DFT results

At the r2SCAN level, CoPt2(001) (Cmcm) (slab thickness = 7.6 Å) shows a work function of 5.2 eV.
According to vdW-DF3-opt1, Sc6N5(110) (C2/m) (slab thickness = 13.6 Å) has a work function of 3.1 eV.
At the PBEsol level, V4Al5(001) (I4/mmm) (slab thickness = 7.1 Å) shows a work function of 4.5 eV.
At the PBEsol level, a (110)-oriented film of GdCrO4 (approximately 10 Å thick) shows a work function of 4.6 eV.
According to PBEsol, CoAgAl(110) (I4mm) (slab thickness = 8.2 Å) has a work function of 4.7 eV.
According to PBEsol, a (10-10)-oriented film of Sr6Pt2Pd (thickness ≈ 13 Å, indices referred to the ordered cell, Cu substituted for the outermost Pt) has a work function of 2.7 eV.
At the PBEsol level, a (110)-oriented film of TiTa2Ru4Al (≈9 Å thick, Al → Ag substitution at the outermost Al sites) shows a work function of 4.8 eV.
At the r2SCAN level, Hf2PdAu3(110) (P4mm) (slab thickness = 4.9 Å) shows a work function of 4.5 eV.